Calculated properties

4-cation-layer rutile (P42/mnm) TiO2(110) slab in vacuum, 2×1 cell, with 4 H2O taken up on each face per 38 Å² cell by r²SCAN+rVV10 (remark: not checked against measurements) => surface stress along the cell's 5.90 Å edge (positive if tensile) 0.34 N/m, surface stress perpendicular to the cell's 5.90 Å edge (positive if tensile) -0.07 N/m, magnitude of the shear surface stress along the cell's 5.90 Å edge 0.00 N/m